* CuYOSe in P4/nmm: r²SCAN+rVV10 directional harmonic mean hole mass ⟨1/m$_h$*⟩⁻¹ 0.648 m_e